DFT results

| crystal | case | functional | remark | result |
|---|---|---|---|---|
| reaction Hf(N(CH3)2)4(NH)* + H* → Hf(N(CH3)2)3(NH)* + HN(CH3)2* on Hf/N-terminated HfN(100) | - | harmonic transition-state theory on RPBE//rev-vdW-DF2 | a much lower path may exist | base-10 logarithm of the per-site forward rate constant in s⁻¹ at 200 °C and unit coverages -8.4; base-10 logarithm of the per-site forward rate constant in s⁻¹ at 300 °C and unit coverages -4.6; base-10 logarithm of the per-site forward rate constant in s⁻¹ at 400 °C and unit coverages -2.0; log10(k_rev/s⁻¹) at 300 °C, per site at unit coverages -6.6 |
| amorphous Hf2Si2O5N2 | reaction Hf-O + NH3 → Hf-NH2 + H-O of one molecule with one Hf-O bond, at one 2.03 Å bond picked as typical, with the attacked Hf bonded to 5 O and 1 N, and the leaving O to 1 Si and 2 Hf at angles of 84° and 131° to the bond, in the product | r2SCAN+rVV10 | a learned potential made the glass; other bonds change too; the attacked bond doesn't fully break | Bader effective charge of the Hf being attacked 2.62 e; partial charge (Bader) on the leaving O -1.48 e; Bader charge q of the N from the incoming molecule -1.36 e; atoms-in-molecules (AIM) net charge of the transferred hydrogen 0.66 e |